## Cd adatom on free-standing graphene with a H-passivated six-atom pore (one ring missing), one H on each of the 6 rim atoms, adsorption geometry, 72-atom sheet under periodic boundary conditions
r²SCAN+rVV10 results
φ on the metal-atom side: 4.22 eV

## bare Cu(111), inhibitor layer of butanoic acid (bound by nPrCOOH → C4H7O2* + ½ H2), 1.48 nm² cell, 0.7 molecules per nm²
r²SCAN+rVV10 results
electron work function: 4.56 eV

## bare Co(0001), inhibitor layer of acetylacetone (enol) (bound by Hacac → C5H7O2* + ½ H2), 1.47 nm² cell, 0.7 molecules per nm²
r²SCAN+rVV10 results
electron work function: 4.27 eV

## an adlayer of SiF on Ir(111), 1.03 nm² cell
rev-vdW-DF2 results
remark: the surface itself rearranges; at best metastable in rev-vdW-DF2; a forced packing, past saturation
work function for an areal density of 15.5 adsorbates per nm²: 6.45 eV
layer-averaged Bader charge of the adsorbates at a surface density of 15.5 nm⁻²: 0.81 e